Computed values

Formula, Symmetry, System, Method, Remark, Result
Al1 B2 Ga1 N4, P-6m2, -, MACE-MPA-0+D3(BJ) (machine-learned potential), -, Voigt–Reuss–Hill shear modulus 45.61 GPa; VRH Young's modulus 122.8 GPa; C11 479.1 GPa; C12 360.1 GPa; C13 19.04 GPa; C33 68.98 GPa
Mo1 Pt2 Si3, Pmc21, +3% uniaxial strain along [100], r²SCAN, -, average DOS within approximately ±0.4 eV of the Fermi level 0.191 states/eV per atom; strain-induced change in total energy 9.903 meV atom⁻¹; uniaxial stress σ (positive in tension) 7.110 GPa
Bi1 Hf2 Na1 O6, R3, on the lattice of NaBiTi2O6, PBEsol, -, calculated band gap 2.65 eV
Al1 Ga2 N3, P3m1, -, PBEsol, -, Voigt–Reuss–Hill shear modulus 110.2 GPa; VRH Young's modulus 277.8 GPa; C11 375.6 GPa; C12 118.3 GPa; C13 85.00 GPa
Cu1 Fe2 O6 Sr3, P4/mmm, +0.8% biaxial strain in the (001) plane, PBEsol, -, mean atomic volume 12.9 A^3/atom
baddeleyite-type HfO2, -, -0.5% biaxial strain in the (010) plane, PBEsol, -, effective mass of electrons 1.21 mₑ
O4 P1 Sc1, I-4, -, revPBE+D3(BJ)-ATM, doubtful, hole eff. mass (directional harmonic avg.) 3.799 mₑ
TaMoS2Se2, P-6m2, -, r²SCAN, doubtful: it includes the strain energy of another functional's geometry, formation energy from the elements -0.90 eV per atom
Bi1 Ga1, Pm-3m, -, PBE, doubtful: it includes the strain energy of another functional's geometry, formation energy from the elements 0.14 eV per atom
ordered Sn0.5Si0.5O2, P2, -, PBE, -, formation energy from the elements -1.99 eV per atom
BaSrZr2O6, Pmm2, -1% uniaxial strain along [010], PBEsol, -, a-axis lattice constant 4.163 angstrom; unit-cell edge length b 8.222 angstrom; lattice constant c 4.184 angstrom; density 5.836 g cm⁻³; avg. NN distance r_NN 2.204 angstrom; minimum first-shell distance around Sr 2.708 angstrom
TaWCN, R3m, -, LDA, -, density 15.42 g cm⁻³; avg. NN distance r_NN 2.129 angstrom; a-axis lattice constant 3.106 angstrom; lattice constant c 15.11 angstrom; average W-site bond length (6 nearest neighbors) 2.207 angstrom
Ge1 N2 O1 Si1, Cc, -, r²SCAN, -, effective mass of electrons 0.42 mₑ
B2 Ba1 O6 Zr1, R-3, -, PW91, -, hole eff. mass (directional harmonic avg.) 3.284 mₑ
Ir1 La1 P1, I41md, -2.25% biaxial strain in the (110) plane, PBEsol, -, average DOS within approximately ±0.2 eV of the Fermi level 0.665 states/eV per atom; strain-induced change in total energy 14.99 meV atom⁻¹; mean in-plane stress (negative in compression) -5.288 GPa
Ag1 Al1 Cu2, R-3m, at 4.5 GPa, r²SCAN, -, mean atomic volume 13.2 A^3/atom